DFT-PBEsol run on monoclinic Be1 O6 V2 (No. 5), substitutional nitrogen impurity at the oxygen site (site 3 of 3), 4.17% N finished: total spin magnetic moment of the cell = 1 μ_B, maximum local spin moment = 0.556 μ_B
DFT-r2SCAN run on cubic perovskite rubidium calcium hydride, substitutional yttrium impurity at the calcium site, 25% Y (remark: doubtful) finished: total spin magnetic moment of the cell = 0.111 μ_B, maximum local spin moment = 0.021 μ_B